Computed values

## trigonal Co2Ni7 in P-31m
DFT-PBEsol results
lowest ω_opt(Γ) (< 0 if imaginary): 130.2 cm⁻¹

## YZrAs in I4/mmm
PET-OMAD-S (machine-learned potential) results
lowest ω_opt(Γ) (< 0 if imaginary): 107.4 cm⁻¹

## hexagonal TiAuAl in P-6m2
EAM (force field) results
remark: doubtful: it relaxed to a cell whose proportions differ from the given one's by over 8%
lowest ω_opt(Γ) (< 0 if imaginary): -30.51 cm⁻¹

## TlInTiF6 in Cm
DFT-PBEsol results
lowest ω_opt(Γ) (< 0 if imaginary): 32.09 cm⁻¹

## trigonal VW3CN3 in P3m1
PET-MAD-S 1.6 (machine-learned potential) results
lowest ω_opt(Γ) (< 0 if imaginary): 74.91 cm⁻¹

## tetragonal Nb7Ru in I4/mmm
PET-OMat-S (machine-learned potential) results
lowest ω_opt(Γ) (< 0 if imaginary): 120.5 cm⁻¹

## monoclinic Mg7Zn2Al2 in C2/m
MACE-MPA-0 (machine-learned potential) results
lowest ω_opt(Γ) (< 0 if imaginary): 66.04 cm⁻¹

## tetragonal Y8Al in I4/mmm
DFT-PBEsol results
lowest ω_opt(Γ) (< 0 if imaginary): 78.16 cm⁻¹

## rhombohedral Ba2SrAg in R3m
DFT-PBEsol results
lowest ω_opt(Γ) (< 0 if imaginary): 25.00 cm⁻¹

## cubic MnRhPtAl in F-43m
DFT-PBEsol results
lowest ω_opt(Γ) (< 0 if imaginary): 147.5 cm⁻¹

## tetragonal ZrTiPdIn in P4mm
DFT-PBEsol results
lowest ω_opt(Γ) (< 0 if imaginary): 94.05 cm⁻¹

## Sc4ZrRu5 in P4/mmm
PET-OMAD-S (machine-learned potential) results
lowest ω_opt(Γ) (< 0 if imaginary): 49.17 cm⁻¹